Calculated properties

amorphous In-Ga oxide (In:Ga = 3:1), Ga atom (bonded to 4 O at 1.83 to 1.87 Å), defect-free, quenched sample 6 by HSE06 on r²SCAN geometries (remark: such values missed their lab check; a learned potential made the glass) -> ⁷¹Ga C_Q -14.9 MHz
amorphous oxide with a metal composition of In:Ga:Zn = 1:2:1, Zn atom (neighbours O at 1.99, 1.99, 2.01 and 2.08 Å; nearest metal Ga at 2.80 Å; 2.92 Å from the defect) at interstitial H (charge +1; as a hydroxyl; nearest metals Ga at 2.5 Å, Ga at 2.5 Å, Zn at 2.9 Å, In at 3.0 Å and In at 4.0 Å) by LAK on r²SCAN geometries (remark: such values missed their lab check; a learned potential made the glass; includes a lasting rearrangement of the glass; the sign means little, as η is near 1) -> QCC C_Q for Zn-67 -19.7 MHz, quadrupolar asymmetry parameter ηQ 0.96
Ta-terminated θ-TaN(0001) surface, free of adsorbates, etch step O2(g) → 2 O (each on 3 Ta) (O2 breaking its O-O bond), A = 0.89 nm² per surface cell by r²SCAN+rVV10 (remark: its electronic state is in doubt; the surface is metastable, as it has a lower form) -> ZPE(product) − ZPE(separated reactants) 0.07 eV
uncovered (0001) face of ruthenium, band of the symmetric Ru-C stretch of CH3 bonded to three Ru (one mode per cell) at the reacting site after the step OMe* → O* + CH3* (earlier: OMe is adsorbed alone), A_cell = 1.0 nm² by PBEsol (remark: such values missed their lab check in r2SCAN+rVV10; the product may have lower forms) -> harmonic vibrational frequency 419 cm⁻¹
amorphous In-Ga oxide (In:Ga = 1:2), O atom (of a hydroxyl; neighbours In at 2.22 Å (which has 6 O), In at 2.24 Å (7 O), In at 2.35 Å (6 O); H at 0.984 Å; 0.98 Å from the defect) at interstitial H (charge +1; as a hydroxyl; nearest metals Ga at 2.4 Å, In at 2.6 Å, In at 2.7 Å, In at 2.9 Å and Ga at 3.1 Å), 1 eV broadening, energy scale calibrated to ZnO's measured peak by r²SCAN with a full core hole (remark: such values missed their lab check; a learned potential made the glass) -> O K-edge onset energy (σ = 0.25 Mb) 533.25 eV, normalized first moment of the O K-edge XAS spectrum over 528–548 eV 539.46 eV, energy position of peak 1 of 4 in the O K-edge X-ray absorption near-edge structure 534.5 eV, photon energy of O K-edge absorption peak 2 of 4 536.3 eV, O K-edge XAS peak energy E_peak (3rd of 4) 539.2 eV, oxygen K-edge absorption peak energy (4th of 4 peaks) 545.3 eV
polar orthorhombic Hf0.5Zr0.5O2 (space group 29) with cation-site Y at 12.5% and compensating O vacancies on 3.12% of the O sublattice, εxx = εyy = -2% referred to the polar phase's (001) plane, this phase's own lowest-energy orientation, one SQS realization, Hf14Zr14Y4O62 by r²SCAN+rVV10 -> effective CN of Y 6.8, average bond length lav of Y 2.283 Å, effective CN of Hf 6.5, average bond length lav of Hf 2.116 Å, effective CN of Zr 6.5, average bond length lav of Zr 2.136 Å
(011) surface of orthorhombic HfO2 in space group Pbcn (No. 60), Δμ_H2O = -1.0 eV (vs. the gas-phase H2O molecule, 0 K), most stable termination identified by r²SCAN+rVV10 (remark: this method missed its lab check) -> surface free energy 1.16 J m⁻²
(110)-oriented silicon in which every top surface atom carries one H atom, etch step (*Si)(*SiH)2SiH + H(g) → Si-H-Si, with the radical bridging the two atoms whose bond has parted (H• breaking the Si-Si chain bond), 1.25 nm² slab model by r²SCAN+rVV10 -> dipole moment change Δμz per cell (z pointing out of the surface, after minus before the step, any volatile product removed) 0.03 e Å